Ag2CdGeSe2S2 (P1) by HSE06 (remark: without LO-TO splitting) -> top optical phonon 367 cm-1
Y2Ga2AlN5 (R3m) by PET-OMat-S (machine-learned potential) -> lowest optical phonon at the zone centre (negative if imaginary) 36.34 cm⁻¹